Computed values

At the DFT (PBEsol) level, Fe11YSi (Imm2, orthorhombic) shows a shear modulus G of 85 GPa and a Young's modulus E of 217 GPa.

According to HSE06 hybrid DFT, Hf4Sm3RbSb2Te2O24 (P-3, trigonal) (remark: 4f levels left out) has a calculated electronic band gap of 4.99 eV.

According to HSE06 hybrid DFT, Rh2Na4As4F (P4/mnc, tetragonal) has a calculated electronic band gap of 0.00 eV.

At the r²SCAN+U level, TiAl2MgO6 (R3, rhombohedral) shows a calculated direct band gap of 4.13 eV.

According to HSE06 hybrid DFT, Sc2CoAsI2 (P3m1, trigonal) has a calculated direct band gap of 1.54 eV and a calculated band gap with SOC of 1.23 eV.

At the r2SCAN meta-GGA level, Ga4NbZr (C2/m, monoclinic) shows a volume per atom of 16.9 Å3/atom.

At the r²SCAN+rVV10 level, GaIn3Pt4Nb4 (1 0 1) (I-42m, tetragonal) shows a vacuum work function of 4.30 eV.

According to HSE06+D3, skippenite (Bi2TeSe2) (R-3m, rhombohedral) (remark: with spin-orbit coupling) has an energy relative to competing phases of 43 meV/atom.

According to HSE06 hybrid DFT, CdGe3O7 (C2, monoclinic) has a calculated direct band gap of 3.95 eV, a calculated band gap with SOC of 3.82 eV, a ρ of 5.69 g/cm³ and an energy relative to competing phases of 49 meV/atom.

At the HSE06 hybrid DFT level, NaYTe2 (R-3m) shows a calculated electronic band gap of 1.86 eV.

According to r²SCAN+rVV10, Na16Li4H2(CH3)(CN2)8(NH2) (P1, triclinic) has a formation energy of -0.53 eV per atom.

According to HSE06 with spin-orbit coupling, MgCuKTe2 (P3m1, trigonal) has a HSE06 direct–fundamental gap difference including SOC of 0.00 eV and a HSE06 band gap reduction due to spin-orbit coupling of 0.17 eV.